Simulation summary

Crystal & Space group & Case & Theory & Remark & Result \\
\hline
Zr8AlGa & P4/m & - & DFT-HSE06 & - & density of electronic states g(E) within roughly 0.2 eV on either side of the Fermi level 0.982 states/eV per atom; VRH shear modulus G 43.96 GPa; E_VRH 114.3 GPa; c11 146.3 GPa; c12 71.18 GPa; c13 74.47 GPa \\
ZrTa2Nb3 & P4/mmm & - & DFT-PBEsol & - & density of electronic states g(E) within roughly 0.2 eV on either side of the Fermi level 1.528 states/eV per atom; VRH shear modulus G 38.87 GPa; E_VRH 108.0 GPa; c11 238.5 GPa; c12 120.5 GPa; c13 130.5 GPa \\
ZrPt2S2Se4 & P3m1 & [11-20], [1-100] shear strain component = +4.5% & rVV10 & - & density of electronic states g(E) within roughly 0.2 eV on either side of the Fermi level 0.144 states/eV per atom; energy relative to the unstrained structure 7.002 meV per atom; shear stress τ 2.240 GPa \\
cubic TiC & - & -1.5% strain applied along the [001] axis & DFT-PBEsol & - & density of electronic states g(E) within roughly 0.2 eV on either side of the Fermi level 0.147 states/eV per atom; ħω_p (directional average) 3.616 eV; Drude plasma frequency for light polarized in the basal plane 3.623 eV; c-axis unscreened plasma energy 3.601 eV; product of resistivity and electron mean free path, averaged over directions 23.38 10⁻¹⁶ Ω m²; basal-plane ρλ 23.09 10⁻¹⁶ Ω m² \\
LaNiAl4Ge2 & R-3m & +2% biaxial strain in the (0001) plane, other dimensions held & HISS+SOC & - & density of electronic states g(E) within roughly 0.2 eV on either side of the Fermi level 0.168 states/eV per atom; energy relative to the unstrained structure 10.81 meV per atom; mean in-plane normal stress in the tension-positive convention 4.291 GPa \\
Mg4Bi & P-3m1 & - & DFT-r2SCAN & doubtful & density of electronic states g(E) within roughly 0.2 eV on either side of the Fermi level 0.427 states/eV per atom \\
Cu5Si & P-62m & -2% strain applied along the [11-20] axis & DFT-PBEsol & - & density of electronic states g(E) within roughly 0.2 eV on either side of the Fermi level 0.304 states/eV per atom; energy relative to the unstrained structure 2.074 meV per atom; σ (uniaxial, tension positive) -2.362 GPa \\
ScZr4Al & Cmmm & - & DFT-PBEsol & - & density of electronic states g(E) within roughly 0.2 eV on either side of the Fermi level 1.302 states/eV per atom; VRH shear modulus G 29.61 GPa; E_VRH 80.11 GPa; VRH Poisson's ratio 0.353; longitudinal sound velocity v_l (polycrystalline) 4.769 km s⁻¹; speed of sound (shear waves, polycrystal) 2.275 km s⁻¹ \\
B33 HfNi & - & - & DFT-PBEsol & - & density of electronic states g(E) within roughly 0.2 eV on either side of the Fermi level 0.645 states/eV per atom; average v_F 3.373 10⁵ m/s; ħω_p (directional average) 3.934 eV; product of resistivity and electron mean free path, averaged over directions 13.53 10⁻¹⁶ Ω m² \\
3R-NbS2 & R3m & -1% biaxial strain in the (0001) plane & GFN1-xTB (tight binding) & doubtful: it relaxed to a cell whose proportions differ from the given one's by over 8% & density of electronic states g(E) within roughly 0.2 eV on either side of the Fermi level 1.358 states/eV per atom; average v_F 1.203 10⁵ m/s; energy relative to the unstrained structure 0.923 meV per atom; mean in-plane normal stress in the tension-positive convention -1.438 GPa \\
CaCu2Zn2 & I4/mmm & - & HSE12 & - & density of electronic states g(E) within roughly 0.2 eV on either side of the Fermi level 0.322 states/eV per atom \\
ZrAuCu & I4mm & - & DFT-r2SCAN & - & density of electronic states g(E) within roughly 0.2 eV on either side of the Fermi level 0.526 states/eV per atom; average v_F 2.314 10⁵ m/s; VRH shear modulus G 36.39 GPa; E_VRH 100.9 GPa; c11 158.3 GPa; c12 146.5 GPa \\
V4AuGa & Cmmm & - & DFT-HSE06 & - & density of electronic states g(E) within roughly 0.2 eV on either side of the Fermi level 0.651 states/eV per atom \\
Y2CrN & R-3m & +3% biaxial strain in the (0001) plane & DFT (LDA) & - & density of electronic states g(E) within roughly 0.2 eV on either side of the Fermi level 1.089 states/eV per atom; average v_F 2.044 10⁵ m/s; spin polarization near E_F -13.84 %; highest spin magnetic moment among all atomic sites 3.616 Bohr magnetons \\
MnP-type NiGe & - & -3% strain applied along the [010] axis & r2SCAN+rVV10 & - & density of electronic states g(E) within roughly 0.2 eV on either side of the Fermi level 0.302 states/eV per atom; σ (uniaxial, tension positive) -2.276 GPa \\
IrCuAl2 & Cmme & - & DFT-r2SCAN & - & density of electronic states g(E) within roughly 0.2 eV on either side of the Fermi level 0.075 states/eV per atom \\
ZrPd6Sb & P4/mmm & - & DFT-HSE06 & - & density of electronic states g(E) within roughly 0.2 eV on either side of the Fermi level 0.377 states/eV per atom \\
TaRh2 & Cmcm & cell parameters taken from TaPt2 & DFT-r2SCAN & - & density of electronic states g(E) within roughly 0.2 eV on either side of the Fermi level 0.905 states/eV per atom; ħω_p (directional average) 3.773 eV; product of resistivity and electron mean free path, averaged over directions 12.54 10⁻¹⁶ Ω m² \\
ZrV5Sn2 & P-4m2 & - & optB88-vdW & - & density of electronic states g(E) within roughly 0.2 eV on either side of the Fermi level 1.170 states/eV per atom \\
CaCu5 & F-43m & - & DFT-r2SCAN & - & density of electronic states g(E) within roughly 0.2 eV on either side of the Fermi level 0.493 states/eV per atom; ħω_p (directional average) 5.093 eV \\
RhPd2Sn & P4/mmm & cell parameters taken from RhNi2Sn & DFT-r2SCAN & - & density of electronic states g(E) within roughly 0.2 eV on either side of the Fermi level 0.769 states/eV per atom; average v_F 3.547 10⁵ m/s \\
Mg2ScPd3 & P4/mmm & - & r2SCAN+SOC & - & density of electronic states g(E) within roughly 0.2 eV on either side of the Fermi level 0.446 states/eV per atom \\
Zr3Zn & I4/mmm & - & DFT-r2SCAN & - & density of electronic states g(E) within roughly 0.2 eV on either side of the Fermi level 0.673 states/eV per atom; average v_F 3.250 10⁵ m/s; ħω_p (directional average) 3.145 eV; Drude plasma frequency for light polarized in the basal plane 3.259 eV; c-axis unscreened plasma energy 2.905 eV; product of resistivity and electron mean free path, averaged over directions 21.06 10⁻¹⁶ Ω m² \\
Y2ZrInN & P4/mmm & - & DFT-PBEsol & - & density of electronic states g(E) within roughly 0.2 eV on either side of the Fermi level 0.580 states/eV per atom; VRH shear modulus G 71.19 GPa; E_VRH 175.5 GPa; c11 203.9 GPa; c12 38.70 GPa; c13 66.79 GPa \\
AuAgPb4 & P4/mmm & - & optPBE-vdW & - & density of electronic states g(E) within roughly 0.2 eV on either side of the Fermi level 0.669 states/eV per atom \\
TaAgCo2 & P4/mmm & - & rSCAN & doubtful: the average over energy may be far from the value at the Fermi level itself, and can even change the other way & density of electronic states g(E) within roughly 0.2 eV on either side of the Fermi level 0.374 states/eV per atom \\
CrB4 & Immm & +1.6% axial strain along [100] at fixed cross-section & DFT-HSE06 & - & density of electronic states g(E) within roughly 0.2 eV on either side of the Fermi level 0.079 states/eV per atom; energy relative to the unstrained structure 3.014 meV per atom; σ (uniaxial, tension positive) 8.128 GPa \\
ZrW2S2Se4 & C2 & - & rMGGAC & - & density of electronic states g(E) within roughly 0.2 eV on either side of the Fermi level 0.659 states/eV per atom \\
CdY3N & Pm-3m & - & TM & - & density of electronic states g(E) within roughly 0.2 eV on either side of the Fermi level 0.869 states/eV per atom \\
IrAl5 & Pmmm & - & HISS & - & density of electronic states g(E) within roughly 0.2 eV on either side of the Fermi level 0.298 states/eV per atom \\
AgAuIn4 & P4/mmm & cell parameters taken from NiAuIn4 & DFT-HSE06 & - & density of electronic states g(E) within roughly 0.2 eV on either side of the Fermi level 0.310 states/eV per atom \\
NiCo2Ge2 & P3m1 & - & DFT-PBEsol & - & density of electronic states g(E) within roughly 0.2 eV on either side of the Fermi level 0.868 states/eV per atom; VRH shear modulus G 74.20 GPa; E_VRH 197.2 GPa; c11 312.0 GPa; c12 178.6 GPa; c13 93.62 GPa \\